Task: estimate the transition-state theory on r²SCAN+rVV10 result for the reaction Si-C + H2O → Si-OH + H-C of one molecule with one Si-C bond in hydrogen-free a-SiOC containing 9 at.% carbon (Si42C10O64 cell) (one 1.94 Å bond chosen for a low-energy saddle point, first shell 3 O + 1 C around the attacked Si and 4 Si around the leaving C, whose remaining bonds make angles of 106°, 110° and 114° with that bond) (remark: not checked against measurements; the glass is a bond-switching model; no tunnelling or back reaction).
Answer: log₁₀ A (pre-exponential factor A in s⁻¹, with zero-point correction, 900 °C) 11.5

Task: estimate the transition-state theory on r²SCAN+rVV10 result for the reaction Si-CH3 + HF → Si-F + CH4 of one molecule with one Si-CH3 bond in porous low-k organosilicate glass (SiCOH) with two methyl groups per three Si atoms (simulated as Si27C18O45H54) (at one 1.84 Å bond picked for a low transition state, with the attacked Si bonded to O at 1.62, O at 1.62, O at 1.63 and C at 1.84 Å, and the leaving C to H at 1.09, H at 1.09, H at 1.10 and Si at 1.84 Å at angles of 110°, 111° and 111° to the bond) (remark: not checked against measurements; the glass is a bond-switching model; no tunnelling or back reaction).
Answer: log₁₀ A (pre-exponential factor A in s⁻¹, with zero-point correction, 25 °C) 13.6, decadic logarithm of the rate coefficient in s⁻¹ for a molecule in the site neighbouring the bond at 400 °C -0.1, log10 of the reaction rate per bond in s⁻¹ at 400 °C, in equilibrium with the gas at 1 bar -3.6, log₁₀ A (pre-exponential factor A in s⁻¹, with zero-point correction, 400 °C) 12.7, decadic logarithm of the rate coefficient in s⁻¹ for a molecule in the site neighbouring the bond at 900 °C 5.0 and log10 of the reaction rate per bond in s⁻¹ at 900 °C, in equilibrium with the gas at 1 bar 0.5

Q: What does transition-state theory on r²SCAN+rVV10 give for the reaction Si-H + H2O → Si-OH + H2 of one molecule with one Si-H bond in amorphous hydrogenated silicon carbonitride (a-SiCN:H) containing 39 at.% hydrogen (Si36N22C28H54 model) (for a single site chosen for its low-energy transition state, bond length 1.5 Å, the Si under attack bound to 1 H, 1 N and 2 C and the departing H to 1 Si) (remark: not checked against measurements; the glass is a bond-switching model; no tunnelling or back reaction)?
A: The log₁₀ A (pre-exponential factor A in s⁻¹, with zero-point correction, 25 °C) is 13.4, the decadic logarithm of the rate coefficient in s⁻¹ for a molecule in the site neighbouring the bond at 400 °C is -0.3, the log10 of the reaction rate per bond in s⁻¹ at 400 °C, in equilibrium with the gas at 1 bar is -3.2, the log₁₀ A (pre-exponential factor A in s⁻¹, with zero-point correction, 400 °C) is 12.1, the decadic logarithm of the rate coefficient in s⁻¹ for a molecule in the site neighbouring the bond at 900 °C is 4.5 and the log10 of the reaction rate per bond in s⁻¹ at 900 °C, in equilibrium with the gas at 1 bar is 0.5.

Q: What does transition-state theory on r²SCAN+rVV10 give for the reaction Si-F + NH3 → Si-NH2 + HF of one molecule with one Si-F bond in fluorosilicate glass (SiOF) with 7 atomic percent fluorine (model composition Si36F8O68) (for one representative 1.58 Å bond, attacked Si with Si–F 1.58 Å and Si–O 1.61, 1.61 and 1.61 Å, leaving F bonded to 1 Si) (remark: not checked against measurements; the glass is a bond-switching model; no tunnelling or back reaction)?
A: The log₁₀ A (pre-exponential factor A in s⁻¹, with zero-point correction, 900 °C) is 13.1.

Task: estimate the transition-state theory on r²SCAN+rVV10 result for the reaction Si-O + H2 → Si-H + H-O of one molecule with one Si-O bond in amorphous SiO2 containing one OH for every six silicon atoms (simulated as Si36O75H6) (attack at the Si of one SiO4 unit, 1.62 Å bond taken as typical, leaving O shared by 2 Si with a bridging angle of 131°) (remark: not checked against measurements; the glass is a bond-switching model; no tunnelling or back reaction).
Answer: log₁₀ A (pre-exponential factor A in s⁻¹, with zero-point correction, 900 °C) 12.2

Q: What does transition-state theory on r²SCAN+rVV10 give for the reaction Si-H + NH3 → Si-NH2 + H2 of one molecule with one Si-H bond in hydrogenated amorphous silicon carbide (SiC:H) with 42% H (modelled as Si40C44H60) (at one 1.5 Å bond picked for a low transition state, with the attacked Si bonded to 1 H and 3 C, and the leaving H to 1 Si) (remark: not checked against measurements; the glass is a bond-switching model; other bonds change too; rough, as the saddle's unstable mode wasn't resolved; no tunnelling or back reaction)?
A: The log₁₀ A (pre-exponential factor A in s⁻¹, with zero-point correction, 900 °C) is 10.9.

Q: What does transition-state theory on r²SCAN+rVV10 give for the reaction Si-N + HCl → Si-Cl + H-N of one molecule with one Si-N bond in amorphous SiOCN (hydrogen content 11 at.%, cell composition Si40O40N18C10H14) (one 1.69 Å Si-N bond singled out for a low TS, attacked Si center bearing 2 O and 2 N, outgoing N attached to 1 H and 2 Si with its other bonds 117° and 135° from the one that breaks) (remark: not checked against measurements; the glass is a bond-switching model; the highest of 2 saddles; the attacked bond doesn't fully break; a higher saddle may lie on the way; no tunnelling or back reaction)?
A: The log₁₀ A (pre-exponential factor A in s⁻¹, with zero-point correction, 900 °C) is 11.2.

Task: estimate the transition-state theory on r²SCAN+rVV10 result for the reaction B-C + H2 → B-H + H-C of one molecule with one B-C bond in amorphous SiBCN with 8% H (modelled as Si28B24N54C8H10) (at one 1.61 Å bond picked as typical, with the attacked B bonded to 2 N and 1 C, and the leaving C to 1 B and 3 Si at angles of 102°, 110° and 132° to the bond) (remark: not checked against measurements; the glass is a bond-switching model; other bonds change too; no tunnelling or back reaction).
Answer: log₁₀ A (pre-exponential factor A in s⁻¹, with zero-point correction, 25 °C) 8.9, log₁₀ A (pre-exponential factor A in s⁻¹, with zero-point correction, 400 °C) 9.2 and log₁₀ A (pre-exponential factor A in s⁻¹, with zero-point correction, 900 °C) 9.2

Q: What does transition-state theory on r²SCAN+rVV10 give for the reaction Hf-O + H2 → Hf-H + H-O of one molecule with one Hf-O bond in HfO2 in the amorphous state (representative scissile bond of 2.2 Å, attacked Hf center 8-fold coordinated by O, departing O 3-fold by Hf, angled 103° and 144° from that bond) (remark: not checked against measurements; a learned potential made the glass; other bonds change too; includes the molecule's move from another atom, where it may react more easily; rough, as the saddle's unstable mode wasn't resolved; the attacked bond doesn't fully break; a higher saddle may lie on the way; no tunnelling or back reaction)?
A: The log₁₀ A (pre-exponential factor A in s⁻¹, with zero-point correction, 25 °C) is 12.1, the log₁₀ A (pre-exponential factor A in s⁻¹, with zero-point correction, 400 °C) is 11.9 and the log₁₀ A (pre-exponential factor A in s⁻¹, with zero-point correction, 900 °C) is 11.7.

Q: What does transition-state theory on r²SCAN+rVV10 give for the reaction Si-O + HCl → Si-Cl + H-O of one molecule with one Si-O bond in amorphous carbon-doped silicon oxide (SiCOH) with a methyl/Si molar ratio of one third (represented by Si30C10O55H30) (scissile bond 1.63 Å, one site picked for low product energy, Si reaction center bound to 3 O and 1 C, departing O bound to 2 Si at 151° from the scissile bond) (remark: not checked against measurements; the glass is a bond-switching model; rough, as the saddle's unstable mode wasn't resolved; no tunnelling or back reaction)?
A: The log₁₀ A (pre-exponential factor A in s⁻¹, with zero-point correction, 25 °C) is 11.6, the decadic logarithm of the rate coefficient in s⁻¹ for a molecule in the site neighbouring the bond at 400 °C is 3.1, the log10 of the reaction rate per bond in s⁻¹ at 400 °C, in equilibrium with the gas at 1 bar is -3.5, the log₁₀ A (pre-exponential factor A in s⁻¹, with zero-point correction, 400 °C) is 11.9, the decadic logarithm of the rate coefficient in s⁻¹ for a molecule in the site neighbouring the bond at 900 °C is 7.0 and the log10 of the reaction rate per bond in s⁻¹ at 900 °C, in equilibrium with the gas at 1 bar is 0.3.

Q: What does transition-state theory on r²SCAN+rVV10 give for the reaction Sr-O + H2O → Sr-OH + H-O of one molecule with one Sr-O bond in SrTiO3 in the amorphous state (at a representative 2.59 Å Sr–O bond, with the attacked Sr coordinated by 7 O, and the leaving O by 1 Ti and 3 Sr at 106°, 110° and 118° to that bond) (remark: not checked against measurements; a learned potential made the glass; other bonds change too; the attacked bond doesn't fully break; no tunnelling or back reaction)?
A: The log₁₀ A (pre-exponential factor A in s⁻¹, with zero-point correction, 25 °C) is 14.3, the log₁₀ A (pre-exponential factor A in s⁻¹, with zero-point correction, 400 °C) is 13.4 and the log₁₀ A (pre-exponential factor A in s⁻¹, with zero-point correction, 900 °C) is 13.1.

Q: What does transition-state theory on r²SCAN+rVV10 give for the reaction Si-C + H2 → Si-H + H-C of one molecule with one Si-C bond in OSG network (SiCOH) of composition Si32C16O48H32 whose bridging units are 25% CH2 (one typical bond, r = 1.86 Å, θ(Si–C–X) = 107°/110°/115°, nearest neighbors of attacked Si: 2 O and 2 C, of leaving C: 2 H and 2 Si) (remark: not checked against measurements; the glass is a bond-switching model; other bonds change too; no tunnelling or back reaction)?
A: The log₁₀ A (pre-exponential factor A in s⁻¹, with zero-point correction, 900 °C) is 10.8.

Task: estimate the transition-state theory on r²SCAN+rVV10 result for the reaction Si-O + HCl → Si-Cl + H-O of one molecule with one Si-O bond in organosilicate glass (SiCOH) with one methyl group to each Si (modelled as Si22C22O33H66) (at one 1.63 Å bond picked as typical, with the attacked Si bonded to 3 O and 1 C, and the leaving O to 2 Si at an angle of 145° to the bond) (remark: not checked against measurements; the glass is a bond-switching model; rough, as the saddle's unstable mode wasn't resolved; no tunnelling or back reaction).
Answer: log₁₀ A (pre-exponential factor A in s⁻¹, with zero-point correction, 25 °C) 10.9, decadic logarithm of the rate coefficient in s⁻¹ for a molecule in the site neighbouring the bond at 400 °C -1.9, log10 of the reaction rate per bond in s⁻¹ at 400 °C, in equilibrium with the gas at 1 bar -5.2, log₁₀ A (pre-exponential factor A in s⁻¹, with zero-point correction, 400 °C) 11.4, decadic logarithm of the rate coefficient in s⁻¹ for a molecule in the site neighbouring the bond at 900 °C 3.9 and log10 of the reaction rate per bond in s⁻¹ at 900 °C, in equilibrium with the gas at 1 bar -0.7

Task: estimate the transition-state theory on r²SCAN+rVV10 result for the reaction Si-N + NH3 → Si-NH2 + H-N of one molecule with one Si-N bond in amorphous Hf2Si2O5N2 (at one 1.7 Å bond picked as typical, with the attacked Si bonded to 2 O and 2 N, and the leaving N to 3 Si at angles of 122° and 123° to the bond) (remark: not checked against measurements; a learned potential made the glass; other bonds change too; includes the molecule's move from another atom, where it may react more easily; rough, as the saddle's unstable mode wasn't resolved; the attacked bond doesn't fully break; a higher saddle may lie on the way; no tunnelling or back reaction).
Answer: log₁₀ A (pre-exponential factor A in s⁻¹, with zero-point correction, 25 °C) 13.7, log₁₀ A (pre-exponential factor A in s⁻¹, with zero-point correction, 400 °C) 12.9 and log₁₀ A (pre-exponential factor A in s⁻¹, with zero-point correction, 900 °C) 12.6

Q: What does transition-state theory on r²SCAN+rVV10 give for the reaction Si-O + H2O → Si-OH + H-O of one molecule with one Si-O bond in a-SiO2 (normal density, bond-switching model) (for one 1.63 Å Si–O bond chosen for its low-energy transition state, attacked Si coordinated by 4 O, leaving O by 2 Si, Si–O–Si angle 130°) (remark: not checked against measurements; the glass is a bond-switching model; no tunnelling or back reaction)?
A: The log₁₀ A (pre-exponential factor A in s⁻¹, with zero-point correction, 25 °C) is 14.7, the decadic logarithm of the rate coefficient in s⁻¹ for a molecule in the site neighbouring the bond at 400 °C is 8.8, the log10 of the reaction rate per bond in s⁻¹ at 400 °C, in equilibrium with the gas at 1 bar is 2.3, the log₁₀ A (pre-exponential factor A in s⁻¹, with zero-point correction, 400 °C) is 13.6, the decadic logarithm of the rate coefficient in s⁻¹ for a molecule in the site neighbouring the bond at 900 °C is 10.5 and the log10 of the reaction rate per bond in s⁻¹ at 900 °C, in equilibrium with the gas at 1 bar is 3.5.

Q: What does transition-state theory on r²SCAN+rVV10 give for the reaction P-O + HCl → P-Cl + H-O of one molecule with one P-O bond in glassy phosphosilicate network of composition Si32P4O74 with 0.125 P atoms per Si (attack at P 4-fold coordinated by O, leaving O linked to 1 P and 1 Si with a 143° bond angle, one 1.58 Å bond chosen for low product energy) (remark: not checked against measurements; the glass is a bond-switching model; rough, as the saddle's unstable mode wasn't resolved; no tunnelling or back reaction)?
A: The log₁₀ A (pre-exponential factor A in s⁻¹, with zero-point correction, 900 °C) is 12.7.

Task: estimate the transition-state theory on r²SCAN+rVV10 result for the reaction Si-N + NH3 → Si-NH2 + H-N of one molecule with one Si-N bond in amorphous hydrogenated silicon carbonitride (a-SiCN:H) containing 21 at.% hydrogen (Si46N32C26H28 model) (N bound to 3 Si is displaced from Si with 3 N and 1 C ligands, at a single representative 1.81 Å bond forming Si–N–Si angles of 113° and 121°) (remark: not checked against measurements; the glass is a bond-switching model; other bonds change too; rough, as the saddle's unstable mode wasn't resolved; the search may have missed a lower form; no tunnelling or back reaction).
Answer: log₁₀ A (pre-exponential factor A in s⁻¹, with zero-point correction, 25 °C) 12.6, log₁₀ A (pre-exponential factor A in s⁻¹, with zero-point correction, 400 °C) 12.3 and log₁₀ A (pre-exponential factor A in s⁻¹, with zero-point correction, 900 °C) 12.2

Task: estimate the transition-state theory on r²SCAN+rVV10 result for the reaction S-S + HF → S-F + H-S of one molecule with one S-S bond in GeS2 in the amorphous state (at one 2.02 Å bond picked for a low product and as typical, with the attacked S bonded to 1 S and 1 Ge, and the leaving S to 1 S and 1 Ge at an angle of 105° to the bond) (remark: not checked against measurements; a learned potential made the glass; no tunnelling or back reaction).
Answer: log₁₀ A (pre-exponential factor A in s⁻¹, with zero-point correction, 25 °C) 13.0, decadic logarithm of the rate coefficient in s⁻¹ for a molecule in the site neighbouring the bond at 400 °C -7.7, log10 of the reaction rate per bond in s⁻¹ at 400 °C, in equilibrium with the gas at 1 bar -11.5, log₁₀ A (pre-exponential factor A in s⁻¹, with zero-point correction, 400 °C) 12.5, decadic logarithm of the rate coefficient in s⁻¹ for a molecule in the site neighbouring the bond at 900 °C 0.7 and log10 of the reaction rate per bond in s⁻¹ at 900 °C, in equilibrium with the gas at 1 bar -3.9

Q: What does transition-state theory on r²SCAN+rVV10 give for the reaction Si-H + CH3OH → Si-OCH3 + H2 of one molecule with one Si-H bond in hydrogenated silicon nitride glass (SiN:H, H atomic fraction 20%) represented by Si44N62H26 (for one representative 1.47 Å bond, attacked Si with Si–H 1.47 Å and Si–N 1.70, 1.73 and 1.78 Å, leaving H bonded to 1 Si) (remark: not checked against measurements; the glass is a bond-switching model; no tunnelling or back reaction)?
A: The log₁₀ A (pre-exponential factor A in s⁻¹, with zero-point correction, 25 °C) is 14.4, the decadic logarithm of the rate coefficient in s⁻¹ for a molecule in the site neighbouring the bond at 400 °C is 1.6, the log10 of the reaction rate per bond in s⁻¹ at 400 °C, in equilibrium with the gas at 1 bar is -11.7, the log₁₀ A (pre-exponential factor A in s⁻¹, with zero-point correction, 400 °C) is 13.2, the decadic logarithm of the rate coefficient in s⁻¹ for a molecule in the site neighbouring the bond at 900 °C is 6.2 and the log10 of the reaction rate per bond in s⁻¹ at 900 °C, in equilibrium with the gas at 1 bar is -5.3.

Q: What does transition-state theory on r²SCAN+rVV10 give for the reaction Hf-O + H2O → Hf-OH + H-O of one molecule with one Hf-O bond in HfSiO4 in the amorphous state (breaking one 2.1 Å bond, chosen for its low saddle-point energy, between an attacked Hf with 5 O ligands and a leaving O linking 3 Hf at 97° and 108° to the bond) (remark: not checked against measurements; a learned potential made the glass; the attacked bond doesn't fully break; no tunnelling or back reaction)?
A: The log₁₀ A (pre-exponential factor A in s⁻¹, with zero-point correction, 25 °C) is 14.9, the log₁₀ A (pre-exponential factor A in s⁻¹, with zero-point correction, 400 °C) is 13.8 and the log₁₀ A (pre-exponential factor A in s⁻¹, with zero-point correction, 900 °C) is 13.4.

Q: What does transition-state theory on r²SCAN+rVV10 give for the reaction Si-O + H2O → Si-OH + H-O of one molecule with one Si-O bond in amorphous SiO_x (x = 1.5) in a supercell of composition Si44O66 (attack at the Si of one SiO4 unit, 1.63 Å bond taken as typical, leaving O shared by 2 Si with a bridging angle of 156°) (remark: not checked against measurements; the glass is a bond-switching model; no tunnelling or back reaction)?
A: The log₁₀ A (pre-exponential factor A in s⁻¹, with zero-point correction, 25 °C) is 12.9, the decadic logarithm of the rate coefficient in s⁻¹ for a molecule in the site neighbouring the bond at 400 °C is -1.3, the log10 of the reaction rate per bond in s⁻¹ at 400 °C, in equilibrium with the gas at 1 bar is -5.1, the log₁₀ A (pre-exponential factor A in s⁻¹, with zero-point correction, 400 °C) is 11.9, the decadic logarithm of the rate coefficient in s⁻¹ for a molecule in the site neighbouring the bond at 900 °C is 4.0 and the log10 of the reaction rate per bond in s⁻¹ at 900 °C, in equilibrium with the gas at 1 bar is -0.8.

Task: estimate the transition-state theory on r²SCAN+rVV10 result for the reaction Zr-O + H2O → Zr-OH + H-O of one molecule with one Zr-O bond in ZrSiO4 in the amorphous state (attack at Zr 6-fold coordinated by O, leaving O 3-fold coordinated by Zr at 92° and 159° to the reacting bond, one 2.02 Å bond chosen for low product energy) (remark: not checked against measurements; a learned potential made the glass; other bonds change too; includes the molecule's move from another atom, where it may react more easily; rough, as the saddle's unstable mode wasn't resolved; the attacked bond doesn't fully break; a higher saddle may lie on the way; no tunnelling or back reaction).
Answer: log₁₀ A (pre-exponential factor A in s⁻¹, with zero-point correction, 25 °C) 12.8, log₁₀ A (pre-exponential factor A in s⁻¹, with zero-point correction, 400 °C) 12.6 and log₁₀ A (pre-exponential factor A in s⁻¹, with zero-point correction, 900 °C) 12.5

Q: What does transition-state theory on r²SCAN+rVV10 give for the reaction P-O + HF → P-F + H-O of one molecule with one P-O bond in borophosphosilicate glass with three B and two P to 14 Si (modelled as Si28B6P4O75) (at one 1.57 Å bond picked for a low transition state and for a low product, with the attacked P bonded to 4 O, and the leaving O to 1 P and 1 Si at an angle of 151° to the bond) (remark: not checked against measurements; the glass is a bond-switching model; other bonds change too; the highest of 2 saddles; the H passes by way of another atom; a higher saddle may lie on the way; no tunnelling or back reaction)?
A: The log₁₀ A (pre-exponential factor A in s⁻¹, with zero-point correction, 900 °C) is 11.7.

Task: estimate the transition-state theory on r²SCAN+rVV10 result for the reaction B-O + NH3 → B-NH2 + H-O of one molecule with one B-O bond in BSG oxide with a 4:15 B-to-Si atomic ratio (simulation cell Si30B8O72) (attack on B with 3 O ligands, at one bond of length 1.37 Å selected for a low TS, leaving O attached to 1 B and 1 Si at 124° relative to the bond) (remark: not checked against measurements; the glass is a bond-switching model; no tunnelling or back reaction).
Answer: log₁₀ A (pre-exponential factor A in s⁻¹, with zero-point correction, 900 °C) 13.4